{"compound": "amorphous In-Ga oxide (In:Ga = 2:1)", "system": "In atom (neighbours O at 2.04, 2.10, 2.11 and 2.14 Å; nearest metal Ga at 3.38 Å; 4.35 Å from the defect) at an O vacancy (charge +1; the missing O was bonded to 2 In and 1 Ga; nearest metals In at 2.0 Å, Ga at 2.0 Å, In at 2.0 Å, In at 3.5 Å and In at 3.9 Å)", "method": "LAK on r²SCAN geometries", "remark": "a learned potential made the glass; the structure isn't a minimum in HSE06; it may ionize in a larger cell; this form is never the stable one in HSE06", "net s spin on the atom (in its PAW sphere) [electrons]": 0.003, "net p spin on the atom (in its PAW sphere) [electrons]": 0.001, "net d spin on the atom (in its PAW sphere) [electrons]": 0.000}
{"compound": "low-density amorphous structure of InGaZnO₄ at 4.75 grams per cubic centimetre", "system": "O atom (neighbours Zn at 1.86 Å (which has 4 O), Zn at 1.91 Å (4 O), In at 2.05 Å (3 O); 5.09 Å from the defect) at an O vacancy holding one H (charge 0; as H on metal; the missing O was bonded to 1 Ga and 2 Zn; nearest metals Ga at 1.7 Å, Zn at 2.8 Å, Zn at 2.8 Å, In at 3.0 Å and In at 3.6 Å)", "method": "r2SCAN", "remark": "a learned potential made the glass; this form is never the stable one in HSE06", "net s spin on the atom (in its PAW sphere) [electrons]": 0.007, "net p spin on the atom (in its PAW sphere) [electrons]": 0.055}
{"compound": "amorphous In-Ga-Zn-O (In:Ga:Zn = 1:4:1)", "system": "Ga atom (neighbours O at 1.87, 1.89, 1.98 and 2.30 Å; nearest metal Ga at 3.13 Å; 1.72 Å from the defect) with the most spin in its sphere at an O vacancy (charge +1; the missing O was bonded to 2 Ga and 1 Zn; nearest metals Ga at 1.7 Å, Ga at 2.5 Å, Zn at 2.6 Å, Ga at 2.9 Å and Ga at 3.5 Å)", "method": "HSE06 on r²SCAN geometries", "remark": "a learned potential made the glass; it may ionize in a larger cell; this form is never the stable one in HSE06", "net s spin on the atom (in its PAW sphere) [electrons]": 0.179, "net p spin on the atom (in its PAW sphere) [electrons]": 0.104, "net d spin on the atom (in its PAW sphere) [electrons]": 0.004}
{"compound": "amorphous In-Ga-Zn-O (In:Ga:Zn = 2:3:1)", "system": "H atom (neighbours Ga at 1.65 Å (which has 4 O), In at 2.29 Å (5 O); nearest O at 2.63 and 2.63 Å) at an O vacancy holding one H (charge 0; as H on metal; the missing O was bonded to 2 In and 2 Ga; nearest metals Ga at 2.0 Å, Ga at 2.0 Å, In at 2.5 Å, In at 2.5 Å and In at 3.5 Å)", "method": "LAK on r²SCAN geometries", "remark": "a learned potential made the glass; this form is never the stable one in HSE06", "net s spin on the atom (in its PAW sphere) [electrons]": 0.023}
{"compound": "amorphous In-Ga-Zn oxide (In:Ga:Zn = 5:1:3)", "system": "In atom (neighbours O at 2.12, 2.18, 2.19, 2.22, 2.29 and 2.54 Å; nearest metal Zn at 3.01 Å; 6.35 Å from the defect) at an O vacancy holding one H (charge 0; as H on metal; the missing O was bonded to 1 Ga and 2 Zn; nearest metals Zn at 1.6 Å, Zn at 2.0 Å, Ga at 2.3 Å, In at 3.1 Å and Ga at 3.4 Å)", "method": "r2SCAN", "remark": "a learned potential made the glass; it may ionize in a larger cell; this form is never the stable one in HSE06", "net s spin on the atom (in its PAW sphere) [electrons]": 0.003, "net p spin on the atom (in its PAW sphere) [electrons]": 0.001, "net d spin on the atom (in its PAW sphere) [electrons]": 0.001}
{"compound": "amorphous In-Ga mixed oxide with a molar In-to-Ga ratio of 1:2", "system": "O atom (neighbours In at 2.06 Å (which has 6 O), In at 2.10 Å (5 O), In at 2.31 Å (6 O); 3.85 Å from the defect) at an O vacancy holding one H (charge 0; as H on metal; the missing O was bonded to 1 In and 2 Ga; nearest metals Ga at 1.8 Å, Ga at 1.9 Å, In at 2.5 Å, In at 3.3 Å and Ga at 3.4 Å)", "method": "HSE06 on r²SCAN geometries", "remark": "a learned potential made the glass; this form is never the stable one in HSE06", "net s spin on the atom (in its PAW sphere) [electrons]": 0.005, "net p spin on the atom (in its PAW sphere) [electrons]": 0.053}
{"compound": "amorphous Ga-Zn mixed oxide with a molar Ga-to-Zn ratio of 1:1", "system": "Zn atom (neighbours O at 1.93, 1.99 and 2.00 Å; H at 1.70 Å; nearest metal Zn at 2.80 Å; 1.7 Å from the defect) at an O vacancy holding one H (charge 0; as H on metal; the missing O was bonded to 1 Ga and 2 Zn; nearest metals Zn at 1.6 Å, Ga at 1.9 Å, Zn at 1.9 Å, Ga at 3.3 Å and Ga at 3.4 Å)", "method": "LAK on r²SCAN geometries", "remark": "a learned potential made the glass; this form is never the stable one in HSE06", "net s spin on the atom (in its PAW sphere) [electrons]": 0.011, "net p spin on the atom (in its PAW sphere) [electrons]": 0.013, "net d spin on the atom (in its PAW sphere) [electrons]": 0.005}
{"compound": "amorphous In-Ga-Zn-O (In:Ga:Zn = 1:3:6)", "system": "O atom (neighbours Zn at 1.96 Å (which has 3 O), Zn at 2.05 Å (4 O), In at 2.19 Å (5 O), In at 2.26 Å (5 O); 2.94 Å from the defect) at an O vacancy holding one H (charge 0; as H on metal; the missing O was bonded to 1 Ga and 3 Zn; nearest metals Zn at 1.5 Å, Zn at 1.9 Å, Zn at 2.3 Å, Ga at 2.5 Å and In at 3.6 Å)", "method": "r2SCAN", "remark": "a learned potential made the glass; it may ionize in a larger cell; this form is never the stable one in HSE06", "net s spin on the atom (in its PAW sphere) [electrons]": 0.005, "net p spin on the atom (in its PAW sphere) [electrons]": 0.039}
{"compound": "amorphous Ga-Zn oxide (Ga:Zn = 2:1)", "system": "O atom (neighbours Ga at 1.86 Å (which has 5 O), Ga at 1.87 Å (4 O), Ga at 1.88 Å (3 O); 2.85 Å from the defect) at an O vacancy (charge +1; the missing O was bonded to 3 Ga; nearest metals Ga at 1.6 Å, Ga at 2.1 Å, Ga at 2.2 Å, Ga at 3.1 Å and Zn at 3.3 Å)", "method": "LAK on r²SCAN geometries", "remark": "a learned potential made the glass; this form is never the stable one in HSE06", "net s spin on the atom (in its PAW sphere) [electrons]": 0.006, "net p spin on the atom (in its PAW sphere) [electrons]": 0.055}
{"compound": "amorphous In-Ga-Zn-O (In:Ga:Zn = 1:1:2)", "system": "O atom (neighbours Zn at 1.99 Å (which has 5 O), In at 2.15 Å (6 O), In at 2.16 Å (5 O); 3.19 Å from the defect) at an O vacancy with one H 3.6 Å away (charge 0; as H on metal; the missing O was bonded to 1 In, 1 Ga and 2 Zn; the metals nearest to the vacant site are In at 2.0 Å, In at 2.0 Å, Zn at 2.1 Å, Ga at 2.6 Å and Zn at 3.3 Å)", "method": "HSE06 on r²SCAN geometries", "remark": "a learned potential made the glass; it may ionize in a larger cell; this form is never the stable one in HSE06", "net s spin on the atom (in its PAW sphere) [electrons]": 0.006, "net p spin on the atom (in its PAW sphere) [electrons]": 0.035}
{"compound": "amorphous In-Ga oxide (In:Ga = 1:1)", "system": "In atom (neighbours O at 2.04, 2.07 and 2.20 Å; nearest metal Ga at 3.03 Å; 1.58 Å from the defect) with the most spin in its sphere at an O vacancy with one H 3.2 Å away (charge 0; as H on metal; the missing O was bonded to 1 In and 2 Ga; the metals nearest to the vacant site are In at 1.6 Å, Ga at 2.0 Å, Ga at 2.7 Å, Ga at 3.5 Å and In at 3.7 Å)", "method": "HSE06 on r²SCAN geometries", "remark": "a learned potential made the glass; this form is never the stable one in HSE06", "net s spin on the atom (in its PAW sphere) [electrons]": 0.179, "net p spin on the atom (in its PAW sphere) [electrons]": 0.113, "net d spin on the atom (in its PAW sphere) [electrons]": -0.001}
{"compound": "amorphous In-Ga-Zn-O (In:Ga:Zn = 4:2:3)", "system": "In atom (neighbours O at 2.14, 2.15, 2.18, 2.23, 2.23 and 2.37 Å; nearest metal Zn at 3.02 Å; 4.8 Å from the defect) at an O vacancy with one H 2.8 Å away (charge 0; as H on metal; the missing O was bonded to 2 In and 1 Ga; the metals nearest to the vacant site are Ga at 1.8 Å, Ga at 2.3 Å, In at 2.4 Å, Zn at 2.5 Å and In at 2.9 Å)", "method": "LAK on r²SCAN geometries", "remark": "a learned potential made the glass; it may ionize in a larger cell; this form is never the stable one in HSE06", "net s spin on the atom (in its PAW sphere) [electrons]": 0.003, "net p spin on the atom (in its PAW sphere) [electrons]": 0.002, "net d spin on the atom (in its PAW sphere) [electrons]": 0.001}
{"compound": "amorphous In-Ga-Zn-O (In:Ga:Zn = 5:1:6)", "system": "In atom (neighbours O at 2.07, 2.15, 2.19, 2.19, 2.20 and 2.48 Å; nearest metal Zn at 2.91 Å; 5.59 Å from the defect) at an O vacancy with one H 2.7 Å away (charge 0; as H on metal; the missing O was bonded to 2 In and 2 Zn; the metals nearest to the vacant site are In at 2.0 Å, Zn at 2.0 Å, In at 2.2 Å, Zn at 2.7 Å and Ga at 3.6 Å)", "method": "r2SCAN", "remark": "a learned potential made the glass; this form is never the stable one in HSE06", "net s spin on the atom (in its PAW sphere) [electrons]": 0.002, "net p spin on the atom (in its PAW sphere) [electrons]": 0.002, "net d spin on the atom (in its PAW sphere) [electrons]": 0.002}
{"compound": "amorphous In-Zn mixed oxide with a molar In-to-Zn ratio of 1:1", "system": "Zn atom (neighbours O at 1.96, 2.01 and 2.02 Å; H at 1.61 Å; nearest metal Zn at 2.78 Å; 1.61 Å from the defect) at an O vacancy holding one H (charge 0; as H on metal; the missing O was bonded to 1 In and 2 Zn; nearest metals Zn at 1.8 Å, Zn at 1.9 Å, In at 2.7 Å, Zn at 3.2 Å and Zn at 3.7 Å)", "method": "HSE06 on r²SCAN geometries", "remark": "a learned potential made the glass; this form is never the stable one in HSE06", "net s spin on the atom (in its PAW sphere) [electrons]": 0.003, "net p spin on the atom (in its PAW sphere) [electrons]": 0.003, "net d spin on the atom (in its PAW sphere) [electrons]": 0.001}
{"compound": "amorphous In-Ga-Zn oxide (In:Ga:Zn = 3:1:2)", "system": "O atom (neighbours Zn at 1.98 Å (which has 4 O), Zn at 2.08 Å (4 O), In at 2.14 Å (3 O), In at 2.21 Å (6 O); 3.0 Å from the defect) at an O vacancy holding one H (charge 0; as H on metal; the missing O was bonded to 2 In and 1 Ga; nearest metals Ga at 1.8 Å, In at 2.4 Å, In at 2.5 Å, Ga at 3.1 Å and Zn at 3.2 Å)", "method": "LAK on r²SCAN geometries", "remark": "a learned potential made the glass; it may ionize in a larger cell; this form is never the stable one in HSE06", "net s spin on the atom (in its PAW sphere) [electrons]": 0.004, "net p spin on the atom (in its PAW sphere) [electrons]": 0.046}
{"compound": "amorphous In-Ga-Zn oxide (In:Ga:Zn = 10:1:1)", "system": "In atom (neighbours O at 2.16, 2.16, 2.18, 2.19, 2.27 and 2.42 Å; nearest metal In at 3.22 Å; 6.21 Å from the defect) at an O vacancy holding one H (charge 0; as H on metal; the missing O was bonded to 2 In and 1 Ga; nearest metals Ga at 2.1 Å, In at 2.4 Å, In at 2.8 Å, In at 3.2 Å and In at 3.5 Å)", "method": "HSE06 on r²SCAN geometries", "remark": "a learned potential made the glass; it may ionize in a larger cell; this form is never the stable one in HSE06", "net s spin on the atom (in its PAW sphere) [electrons]": 0.004, "net p spin on the atom (in its PAW sphere) [electrons]": 0.002, "net d spin on the atom (in its PAW sphere) [electrons]": 0.001}
{"compound": "amorphous In-Ga-Zn oxide (In:Ga:Zn = 3:2:1)", "system": "O atom (neighbours In at 2.09 Å (which has 4 O), In at 2.10 Å (5 O), In at 2.14 Å (6 O); 2.94 Å from the defect) at an O vacancy with one H 3.3 Å away (charge 0; as H on metal; the missing O was bonded to 1 Ga and 3 Zn; the metals nearest to the vacant site are Ga at 1.7 Å, In at 1.9 Å, Zn at 2.2 Å, Ga at 3.3 Å and In at 3.8 Å)", "method": "r2SCAN", "remark": "a learned potential made the glass; this form is never the stable one in HSE06", "net s spin on the atom (in its PAW sphere) [electrons]": 0.007, "net p spin on the atom (in its PAW sphere) [electrons]": 0.063}
{"compound": "amorphous In-Ga-Zn-O (In:Ga:Zn = 2:1:3)", "system": "O atom (neighbours Zn at 2.06 Å (which has 4 O), In at 2.20 Å (5 O), In at 2.24 Å (5 O), In at 2.53 Å (6 O), In at 2.54 Å (6 O); 2.89 Å from the defect) at an O vacancy with one H 2.1 Å away (charge 0; as H on metal; the missing O was bonded to 2 In, 1 Ga and 1 Zn; the metals nearest to the vacant site are In at 1.7 Å, In at 1.8 Å, Ga at 2.5 Å, Zn at 2.6 Å and Zn at 3.2 Å)", "method": "LAK on r²SCAN geometries", "remark": "a learned potential made the glass; this form is never the stable one in HSE06", "net s spin on the atom (in its PAW sphere) [electrons]": 0.004, "net p spin on the atom (in its PAW sphere) [electrons]": 0.053}
{"compound": "amorphous In-Ga-Zn-O (In:Ga:Zn = 1:1:4)", "system": "In atom (neighbours O at 2.10, 2.14, 2.15, 2.16 and 2.36 Å; nearest metal In at 3.23 Å; 3.93 Å from the defect) at an O vacancy with one H 3.6 Å away (charge 0; as H on metal; the missing O was bonded to 2 In and 2 Zn; the metals nearest to the vacant site are In at 1.9 Å, In at 2.2 Å, Zn at 2.3 Å, Zn at 2.5 Å and In at 3.5 Å)", "method": "r2SCAN", "remark": "a learned potential made the glass; it may ionize in a larger cell; this form is never the stable one in HSE06", "net s spin on the atom (in its PAW sphere) [electrons]": 0.002, "net p spin on the atom (in its PAW sphere) [electrons]": 0.000, "net d spin on the atom (in its PAW sphere) [electrons]": 0.000}
{"compound": "amorphous Ga-Zn mixed oxide with a molar Ga-to-Zn ratio of 1:5", "system": "H atom (neighbours Zn at 1.63 Å (which has 3 O), Zn at 1.71 Å (3 O); nearest O at 2.49 and 2.79 Å) at an O vacancy holding one H (charge 0; as H on metal; the missing O was bonded to 5 Zn; nearest metals Zn at 2.0 Å, Zn at 2.2 Å, Zn at 2.2 Å, Zn at 2.4 Å and Zn at 2.5 Å)", "method": "HSE06 on r²SCAN geometries", "remark": "a learned potential made the glass; it may ionize in a larger cell; this form is never the stable one in HSE06", "net s spin on the atom (in its PAW sphere) [electrons]": 0.011}
{"compound": "amorphous In-Ga-Zn oxide (In:Ga:Zn = 2:1:1)", "system": "In atom (neighbours O at 2.08, 2.10, 2.12 and 2.38 Å; nearest metal Ga at 3.13 Å; 1.92 Å from the defect) with the most spin in its sphere at an O vacancy with one H 2.3 Å away (charge 0; as H on metal; the missing O was bonded to 4 In; the metals nearest to the vacant site are In at 1.9 Å, In at 2.3 Å, In at 2.6 Å, In at 2.8 Å and In at 3.5 Å)", "method": "LAK on r²SCAN geometries", "remark": "a learned potential made the glass; this form is never the stable one in HSE06", "net s spin on the atom (in its PAW sphere) [electrons]": 0.113, "net p spin on the atom (in its PAW sphere) [electrons]": 0.093, "net d spin on the atom (in its PAW sphere) [electrons]": 0.001}
{"compound": "amorphous In-Ga mixed oxide with a molar In-to-Ga ratio of 3:1", "system": "H atom (neighbours In at 1.87 Å (which has 5 O), In at 1.92 Å (5 O); nearest O at 2.31 and 2.58 Å) at an O vacancy with one H 3.2 Å away (charge 0; as H on metal; the missing O was bonded to 4 In; the metals nearest to the vacant site are In at 1.9 Å, In at 2.0 Å, In at 2.4 Å, In at 3.8 Å and In at 3.8 Å)", "method": "LAK on r²SCAN geometries", "remark": "a learned potential made the glass; it may ionize in a larger cell; this form is never the stable one in HSE06", "net s spin on the atom (in its PAW sphere) [electrons]": 0.005}
{"compound": "amorphous In-Ga-Zn-O (In:Ga:Zn = 1:2:1)", "system": "O atom (neighbours Ga at 1.92 Å (which has 4 O), Ga at 1.94 Å (4 O), In at 2.34 Å (5 O), In at 2.38 Å (6 O); 3.14 Å from the defect) at an O vacancy with two H 2.4 and 2.7 Å away (charge +1; as H2; the missing O was bonded to 1 In, 1 Ga and 1 Zn; the metals nearest to the vacant site are Ga at 2.0 Å, Zn at 2.0 Å, In at 2.9 Å, Ga at 3.1 Å and Ga at 3.2 Å)", "method": "r2SCAN", "remark": "a learned potential made the glass; this form is never the stable one in HSE06", "net s spin on the atom (in its PAW sphere) [electrons]": 0.003, "net p spin on the atom (in its PAW sphere) [electrons]": 0.045}
{"compound": "amorphous In-Zn mixed oxide with a molar In-to-Zn ratio of 1:2", "system": "In atom (neighbours O at 2.05, 2.05, 2.14, 2.19 and 2.35 Å; nearest metal Zn at 2.84 Å; 4.97 Å from the defect) at an O vacancy with one H 3.9 Å away (charge 0; as H on metal; the missing O was bonded to 1 In and 3 Zn; the metals nearest to the vacant site are In at 1.9 Å, Zn at 1.9 Å, In at 2.4 Å, In at 2.6 Å and Zn at 3.2 Å)", "method": "r2SCAN", "remark": "a learned potential made the glass; it may ionize in a larger cell; this form is never the stable one in HSE06", "net s spin on the atom (in its PAW sphere) [electrons]": 0.001, "net p spin on the atom (in its PAW sphere) [electrons]": 0.001, "net d spin on the atom (in its PAW sphere) [electrons]": 0.000}
{"compound": "amorphous Ga-Zn mixed oxide with a molar Ga-to-Zn ratio of 5:1", "system": "H atom (neighbours Ga at 1.54 Å (which has 3 O), Zn at 2.23 Å (4 O); nearest O at 2.63 and 2.66 Å) at an O vacancy holding one H (charge 0; as H on metal; the missing O was bonded to 2 Ga and 1 Zn; nearest metals Ga at 1.6 Å, Zn at 2.1 Å, Ga at 2.8 Å, Ga at 3.1 Å and Ga at 3.2 Å)", "method": "LAK on r²SCAN geometries", "remark": "a learned potential made the glass; this form is never the stable one in HSE06", "net s spin on the atom (in its PAW sphere) [electrons]": 0.001}
{"compound": "amorphous In-Ga-Zn-O (In:Ga:Zn = 3:1:1)", "system": "In atom (neighbours O at 2.08, 2.13, 2.13, 2.14 and 2.26 Å; nearest metal Zn at 3.15 Å; 5.05 Å from the defect) at an O vacancy holding one H (charge 0; as H on metal; the missing O was bonded to 2 In and 1 Zn; nearest metals In at 1.9 Å, Zn at 2.0 Å, In at 2.5 Å, Ga at 3.3 Å and In at 3.5 Å)", "method": "LAK on r²SCAN geometries", "remark": "a learned potential made the glass; it may ionize in a larger cell; this form is never the stable one in HSE06", "net s spin on the atom (in its PAW sphere) [electrons]": 0.003, "net p spin on the atom (in its PAW sphere) [electrons]": 0.001, "net d spin on the atom (in its PAW sphere) [electrons]": 0.000}
{"compound": "amorphous In-Zn oxide (In:Zn = 2:1)", "system": "Zn atom (neighbours O at 1.92, 1.96 and 2.01 Å; nearest metal In at 2.73 Å; 1.93 Å from the defect) at an O vacancy with one H 2.6 Å away (charge 0; as H on metal; the missing O was bonded to 3 In and 1 Zn; the metals nearest to the vacant site are In at 1.8 Å, Zn at 1.9 Å, In at 2.2 Å, In at 2.7 Å and In at 3.4 Å)", "method": "LAK on r²SCAN geometries", "remark": "a learned potential made the glass; the structure isn't a minimum in HSE06; it may ionize in a larger cell; this form is never the stable one in HSE06", "net s spin on the atom (in its PAW sphere) [electrons]": 0.032, "net p spin on the atom (in its PAW sphere) [electrons]": 0.047, "net d spin on the atom (in its PAW sphere) [electrons]": 0.018}
{"compound": "amorphous In-Zn mixed oxide with a molar In-to-Zn ratio of 1:5", "system": "Zn atom (neighbours O at 1.95, 1.97, 2.06 and 2.16 Å; nearest metal Zn at 2.55 Å; 3.5 Å from the defect) at an O vacancy holding one H (charge 0; as H on metal; the missing O was bonded to 1 In and 3 Zn; nearest metals Zn at 1.7 Å, Zn at 2.0 Å, Zn at 2.2 Å, In at 2.7 Å and Zn at 3.2 Å)", "method": "LAK on r²SCAN geometries", "remark": "a learned potential made the glass", "net s spin on the atom (in its PAW sphere) [electrons]": 0.004, "net p spin on the atom (in its PAW sphere) [electrons]": 0.010, "net d spin on the atom (in its PAW sphere) [electrons]": 0.017}
{"compound": "amorphous Ga2O3", "system": "O atom (neighbours Ga at 1.87 Å (which has 3 O), Ga at 1.95 Å (5 O), Ga at 1.95 Å (4 O); 1.91 Å from the defect) at an O vacancy with one H 3.0 Å away (charge 0; as H on metal; the missing O was bonded to 3 Ga; the metals nearest to the vacant site are Ga at 1.2 Å, Ga at 1.8 Å, Ga at 2.5 Å, Ga at 3.1 Å and Ga at 3.2 Å)", "method": "LAK on r²SCAN geometries", "remark": "a learned potential made the glass; this form is never the stable one in HSE06", "net s spin on the atom (in its PAW sphere) [electrons]": 0.004, "net p spin on the atom (in its PAW sphere) [electrons]": 0.076}
{"compound": "amorphous In-Ga-Zn oxide (In:Ga:Zn = 2:1:2)", "system": "In atom (neighbours O at 2.08, 2.13, 2.16, 2.17 and 2.19 Å; nearest metal Ga at 3.07 Å; 2.22 Å from the defect) at an O vacancy with one H 3.3 Å away (charge 0; as H on metal; the missing O was bonded to 1 In, 1 Ga and 1 Zn; the metals nearest to the vacant site are In at 1.7 Å, Zn at 2.1 Å, In at 2.2 Å, Ga at 3.4 Å and In at 3.5 Å)", "method": "LAK on r²SCAN geometries", "remark": "a learned potential made the glass; this form is never the stable one in HSE06", "net s spin on the atom (in its PAW sphere) [electrons]": 0.010, "net p spin on the atom (in its PAW sphere) [electrons]": 0.016, "net d spin on the atom (in its PAW sphere) [electrons]": 0.010}
{"compound": "amorphous Ga-Zn mixed oxide with a molar Ga-to-Zn ratio of 1:2", "system": "Zn atom (neighbours O at 1.94, 1.96, 2.05 and 2.14 Å; nearest metal Ga at 2.89 Å; 5.11 Å from the defect) at an O vacancy with one H 2.9 Å away (charge 0; as H on metal; the missing O was bonded to 1 Ga and 3 Zn; the metals nearest to the vacant site are Zn at 1.7 Å, Zn at 1.9 Å, Ga at 3.4 Å, Zn at 3.4 Å and Ga at 3.6 Å)", "method": "LAK on r²SCAN geometries", "remark": "a learned potential made the glass; this form is never the stable one in HSE06", "net s spin on the atom (in its PAW sphere) [electrons]": 0.002, "net p spin on the atom (in its PAW sphere) [electrons]": 0.001, "net d spin on the atom (in its PAW sphere) [electrons]": 0.000}